In4Al4P3As5 (space group Cm), neutral In vacancy (site 4 of 4), 32-atom cell, from the pure elements by DFT-PBEsol (remark: doubtful) -> defect formation energy 3.7 eV
CaPdCd (space group Pnma), neutral Ca antisite on the Cd site, 24-atom supercell, referenced to the pure elements by DFT-PBEsol -> defect formation energy 0.3 eV
MgPd<sub>2</sub>Ga (space group Fm-3m), neutral Ga vacancy, 32-atom supercell, referenced to the pure elements by DFT (LDA) (remark: doubtful: it includes the strain energy of another functional's geometry) -> defect formation energy 2.4 eV
Pb<sub>6</sub>Sn<sub>2</sub>Se<sub>3</sub>Te<sub>5</sub> (space group Amm2), neutral Te vacancy (site 4 of 4), 32-atom supercell, referenced to the pure elements by optB86b-vdW (remark: doubtful: it includes the strain energy of another functional's geometry) -> defect formation energy 2.1 eV
Hf<sub>2</sub>Pt<sub>2</sub>S<sub>3</sub>Se<sub>5</sub> (space group P3m1), neutral Pt vacancy (next to 6 Se), 48-atom supercell, referenced to the pure elements by rVV10 -> defect formation energy 3.1 eV
Ti<sub>3</sub>Mo<sub>3</sub>Ge<sub>2</sub>Si (space group P31m), neutral Ge vacancy, 27-atom supercell, referenced to the pure elements by DFT-r2SCAN -> defect formation energy 3.1 eV
HfZr<sub>2</sub>S<sub>4</sub>Se<sub>2</sub> (space group P-3m1), neutral S antisite on the Se site, 36-atom supercell, referenced to the pure elements by r²SCAN+D3(BJ) -> defect formation energy -0.5 eV
LaTiSb2 (space group P4/nmm), neutral Ti-on-La antisite, 32-atom cell, from the pure elements by r²SCAN+SOC (remark: doubtful: it includes the strain energy of another functional's geometry) -> defect formation energy 3.5 eV
InGa2AlP4 (space group P1), neutral Ga vacancy (site 2 of 2), 48-atom cell, from the pure elements by WC (remark: doubtful: it includes the strain energy of another functional's geometry) -> defect formation energy 4.4 eV
Pt<sub>4</sub>Pd<sub>3</sub>Ni (space group C2/m), neutral Ni antisite on the Pd site (next to 2 Ni, 2 Pd and 8 Pt), 32-atom supercell, referenced to the pure elements by PET-OMat-S (machine-learned potential) -> defect formation energy 0.0 eV
Li<sub>2</sub>Cd<sub>2</sub>PSb (space group R3m), neutral Cd self-interstitial, 24-atom supercell, referenced to the pure elements by MS1 (remark: doubtful: it includes the strain energy of another functional's geometry) -> defect formation energy 2.0 eV
NpB<sub>2</sub> (neptunium diboride) (space group P6/mmm), neutral H interstitial defect, B-rich environment, 24 atoms per supercell by DFT (LDA) (remark: doubtful: the cells may differ in a second way, such as a distortion that only some of them made, so their differences needn't come from the stated change) -> defect formation energy 0.0 eV
HgZn<sub>2</sub>SeTe<sub>2</sub> (space group P1), neutral Te vacancy (site 1 of 4), 24-atom supercell, referenced to the pure elements by DFT-HSE06 (remark: doubtful: it includes the strain energy of another functional's geometry) -> defect formation energy 1.9 eV
La<sub>2</sub>Pd<sub>6</sub>Sn (space group P-3), neutral Pd self-interstitial, 27-atom supercell, referenced to the pure elements by DFT-HSE06 (remark: doubtful: it includes the strain energy of another functional's geometry) -> defect formation energy 0.6 eV
Zr<sub>3</sub>AlO (space group Cmcm), neutral H interstitial defect, 30-atom supercell, referenced to the pure elements by DFT-r2SCAN -> defect formation energy -0.6 eV
AgGa<sub>2</sub>Al<sub>5</sub> (space group C2/m), neutral Ga vacancy, 32-atom supercell, referenced to the pure elements by DFT-HSE06 (remark: doubtful: it includes the strain energy of another functional's geometry) -> defect formation energy 0.5 eV